Compound & Symmetry & System & Functional & Remark & Result \\
\hline
MgSc3S & Pm-3m & - & HISS & - & density of states within about 0.4 eV of the Fermi level 0.527 states/eV per atom; shear modulus (Hill average) 55.07 GPa; Young's modulus (Hill average) 132.9 GPa; elastic constant C11 182.2 GPa; elastic constant C12 22.17 GPa; elastic constant C44 42.70 GPa \\
HgZn$_5$Te$_6$ & P3m1 & neutral Zn interstitial ($\mathrm{Zn_{i}}$), supercell size: 36 atoms, reference: pure elements & PBEsol & doubtful: a label or description may not fit the structure that was computed & formation energy 0.99 eV \\